DFT results

When the point defect Rh_{i} in 4H-SiC (μ_tot(q = +1) = 2 μB, μ_tot(q = 0) = 1 μB, q = 0 in a metastable atomic configuration) is calculated with HSE (remark: the spin is unsure; the carrier changes its orbital on the way; one vibration describes it poorly; such barriers missed their lab check, and real ones can be far lower), the electron capture barrier from Marcus theory (initial charge state +1) is 0.12 eV, the Eb,p (classical, CC diagram, q = 0 before capture) is 0.64 eV and the non-radiative hole-capture barrier by Marcus theory, starting from charge state 0 is 0.03 eV.
We ran HSE on the point defect Li_{In} in bixbyite In2O3 in No. 206 (In site in a shell of 6 O, mean radius 2.19 Å, charge states +1 and 0 with net moments of 1 μB and 0 μB respectively) (remark: the same atoms are lower as another defect; the carrier changes its orbital on the way; the host also self-traps holes; such barriers missed their lab check, and real ones can be far lower) and found that its non-radiative hole-capture barrier by Marcus theory, starting from charge state 0 is 0.02 eV.
When the Zn_{Si}–Pt_{Si} complex in diamond cubic Si (M_tot = 0 μ_B at q = 0, M_tot = 1 μ_B at q = -1) is calculated with HISS (remark: such barriers missed their lab check, and real ones can be far lower), the electron capture barrier from Marcus theory (initial charge state 0) is 0.05 eV and the non-radiative hole-capture barrier by Marcus theory, starting from charge state -1 is 1.17 eV.
When the point defect v_{La} in hexagonal La2O3 in No. 164 (μ_tot(q = 0) = 1 μB, μ_tot(q = -1) = 0 μB, q = -1 in a metastable atomic configuration) is calculated with r²SCAN (remark: the same atoms are lower as another defect; from an extrapolated curve; such barriers missed their lab check, and real ones can be far lower), the electron capture barrier from Marcus theory (initial charge state 0) is 1.79 eV.
When the point defect Ru_{Zr} in baddeleyite (ZrO2) (M_tot = 2 μ_B at q = +2, M_tot = 3 μ_B at q = +1) is calculated with HSE (remark: the spin is unsure; a lower electronic state was found; from an extrapolated curve; such barriers missed their lab check, and real ones can be far lower), the electron capture barrier from Marcus theory (initial charge state +2) is 2.31 eV.
When the point defect Ag_{i} in wurtzite GaN in No. 186 (M_tot = 1 μ_B at q = +2, M_tot = 0 μ_B at q = +1) is calculated with r²SCAN (remark: one charge would lose its carrier to a band; from an extrapolated curve; such barriers missed their lab check, and real ones can be far lower), the non-radiative hole-capture barrier by Marcus theory, starting from charge state +1 is 0.18 eV.
We ran HISS on the point defect v_{N} in beta-Si3N4 in No. 176 (N site in a shell of 3 Si, mean radius 1.73 Å, charge states +3 and +2 with net moments of 0 μB and 1 μB respectively) (remark: one charge is never the lowest (negative U); such barriers missed their lab check, and real ones can be far lower) and found that its electron capture barrier from Marcus theory (initial charge state +3) is 1.18 eV, its Eb,p (classical, CC diagram, q = +2 before capture) is 0.01 eV and its non-radiative hole-capture barrier by Marcus theory, starting from charge state +2 is 0.01 eV.
When the point defect W_{Hf} in HfZrO4 in No. 7 (M_tot = 1 μ_B at q = +1, M_tot = 2 μ_B at q = 0) is calculated with r²SCAN (remark: the host also self-traps holes; such barriers missed their lab check, and real ones can be far lower), the non-radiative hole-capture barrier by Marcus theory, starting from charge state 0 is 1.08 eV.
When Li on Zn's site next to a vacancy of In in InGaZnO4 in P2/m (with its cations ordered, on the In site with 6 O neighbours at a mean 2.19 Å, net spin 1 μB at charge -1 and 2 μB at charge -2, in a metastable form at charge -1) is calculated with HSE (remark: may be a broken-symmetry spin state; one charge is never the lowest (negative U); from an extrapolated curve; such barriers missed their lab check, and real ones can be far lower), the electron capture barrier from Marcus theory (initial charge state -1) is 0.32 eV, the Eb,p (classical, CC diagram, q = -2 before capture) is 0.00 eV and the non-radiative hole-capture barrier by Marcus theory, starting from charge state -2 is 0.00 eV.
When the point defect Co_{Hf} in monoclinic HfO2 (μ_tot(q = +2) = 3 μB, μ_tot(q = +1) = 2 μB, q = +1 in a metastable atomic configuration) is calculated with HSE (remark: the same atoms are lower as another defect; the spin is unsure; a real capture probably passes through an excited state; the host also self-traps holes; from an extrapolated curve; such barriers missed their lab check, and real ones can be far lower), the non-radiative hole-capture barrier by Marcus theory, starting from charge state +1 is 0.08 eV.
When the point defect Ir_{Si} in quartz (SiO2) in No. 154 (M_tot = 2 μ_B at q = -1, M_tot = 1 μ_B at q = -2) is calculated with HISS (remark: such barriers missed their lab check, and real ones can be far lower), the electron capture barrier from Marcus theory (initial charge state -1) is 0.07 eV.
We ran HSE on Ru on Ga's site in zinc-blende GaP in F-43m (net spin 1 μB at charge 0 and 2 μB at charge -1) (remark: the spin is unsure; such barriers missed their lab check, and real ones can be far lower) and found that its electron capture barrier from Marcus theory (initial charge state 0) is 0.61 eV and its non-radiative hole-capture barrier by Marcus theory, starting from charge state -1 is 1.81 eV.